First-principles data

Task: estimate the DFT (r2SCAN) result for intermetallic Ba<sub>8</sub>PtAg<sub>2</sub>In (P2/m).
Answer: number of electrons in occupied 5s states per In atom 1.8, occupied In 5s band center relative to the Fermi level -5.07 eV, number of electrons in occupied 5p states per In atom 3.3 and occupied In 5p band center relative to the Fermi level -0.83 eV

Task: estimate the r2SCAN+U result for Ni<sub>5</sub>O<sub>4</sub>(AsO<sub>4</sub>)<sub>2</sub> (C2).
Answer: number of electrons in occupied 2p states per O atom 5.0 and mean energy of the filled oxygen 2p states measured from the valence band edge -3.78 eV